DFT results

Compound & Space group & System & Method & Volume per atom [Å³ per atom] \\
\hline
AlAs$_6$BiIn$_6$ & R3m, #160 & - & DFT (PBEsol) & 29 \\
AlCsH$_6$NaRb & F-43m, #216 & (001) plane strained biaxially by -1% & DFT (PBEsol) & 14 \\
InBSb2 & C222 & - & DFT (PBEsol) & 22 \\
Ag$_2$Mg$_3$Rh & P4/mmm, #123 & - & PET-OMAD-S (machine-learned potential) & 17 \\